Computed values

HSE06 predicts that a Be atom occupying a Si lattice site neighboring a Sc atom occupying a Si lattice site in 4H-silicon carbide (4H polytype, charge -2, spin 1/2, on the hexagonal site of Si and the quasi-cubic site of Si, about Cs symmetry, nucleus: Si with 4 C at 1.86 to 1.89 Å, 4.5 Å from the atom with the most spin, mean of 2 alike) (remark: the isotropic part lacks core polarization) has an isotropic ²⁹Si hyperfine coupling a of -8.33 MHz and an axial ²⁹Si hyperfine coupling b (A∥ = a + 2b) of -1.75 MHz.
PBEsol on HSE06 geometries predicts that In on a lattice site neighboring Se on a lattice site in diamond cubic silicon in Fd-3m (charge 0, spin 1/2, about C3v symmetry, nucleus: Si with 4 Si at 2.36 Å, 4.49 Å from the atom with the most spin, mean of 3 alike) (remark: probably depends on the cell's size; the isotropic part lacks core polarization) has an isotropic ²⁹Si hyperfine coupling a of -12.8 MHz and an axial ²⁹Si hyperfine coupling b (A∥ = a + 2b) of 0.04 MHz.